DFT results

r2SCAN+rVV10 with HSE06 band edges predicts that a film of K2PtCl6(110) on BaSnO3(110) has a valence offset (film less substrate) of -0.658 eV and a conduction offset (film less substrate) of -0.318 eV.